Simulation summary

| compound | symmetry | method | result |
|---|---|---|---|
| Ag₂CuLa₈ | C2/m | r²SCAN | reflectance (λ = 450 nm) 62 %; reflectance (λ = 550 nm) 68 %; reflectance (λ = 633 nm) 69 %; reflectance (λ = 650 nm) 69 % |
| Ca₂GaSi | Amm2 | r²SCAN | Ga 4s electron count per atom (filled states) 1.4; centre of gravity of the occupied Ga 4s states with respect to the Fermi energy -6.11 eV; Ga 4p electron count per atom (filled states) 2.9; centre of gravity of the occupied Ga 4p states with respect to the Fermi energy -1.93 eV; Si 3p electron count per atom (filled states) 3.7; centre of gravity of the occupied Si 3p states with respect to the Fermi energy -1.97 eV |
| Rb2BaSnSe4 | I-42m | r2SCAN+rVV10 shifted to the HSE06 gap | photon energy at which the direct absorption coefficient reaches 1 μm⁻¹ 2.83 eV; computed absorption threshold measured from the band-gap energy 0.03 eV; photon energy at which the direct absorption coefficient reaches 10 μm⁻¹ 3.22 eV; absorption coefficient at 589 nm from direct transitions 0.00 per μm; ideal PCE at 0.5 μm absorber thickness (direct transitions only) 6.7 % |
| C₆H₁₈N₂O₁₀Te₂V₂ | P2₁/c | r2SCAN+U+rVV10 | stiffness matrix element C46 -0.7 GPa |
| Cs4USe5 | I4 | r2SCAN+rVV10 | density-of-states mass of conduction electrons 31 m_e; effective DOS N_c (T = 300 K) 4.2e+21 per cm³; gap to the next-higher conduction band 0.09 eV; effective mass (holes) 5.5 m_e; density of states effective mass of holes 4.7 m_e; effective density of states in the valence band at 300 K 2.5e+20 per cm³ |
| C₁₃H₁₇ClN₄O | P1̄ | r2SCAN+rVV10 | formation enthalpy -0.17 eV/atom |
| C₅Ta₂Zr₃ | R3̄m | r²SCAN | L* 62; CIELAB red-green coordinate a* -3; b* value -9; metric chroma C*_ab 10 |
| IrNa₄O₄ | I4/m | r²SCAN | stiffness matrix element C11 94.3 GPa; stiffness matrix element C12 20.6 GPa; stiffness matrix element C13 35.1 GPa; stiffness matrix element C33 110 GPa; stiffness matrix element C44 19.4 GPa; stiffness matrix element C66 43.5 GPa |
| BiSbTe₃ | P2/m | GW (G₀W₀@r2SCAN) | computed energy band gap 0.66 eV |
| GeHg₂P₄Si | I4̄ | r2SCAN shifted to the HSE06 gap | refractive index at 589 nm (E ⊥ c) 4.26; refractive index along the c axis at 589 nm 4.33 |
| Cl₅CsLaLi | C2/c | r2SCAN + SOC | valence-band spin splitting 0.00 meV; valence-band spin-splitting coefficient α 0.00 eV Å; conduction-band spin splitting 0.00 meV; spin-splitting coefficient α for conduction electrons 0.00 eV Å |
| La2YPt2AgIn3 | Amm2 | r²SCAN | real permittivity ε′ at 633 nm -4.6; Im(ε) at 633 nm 17 |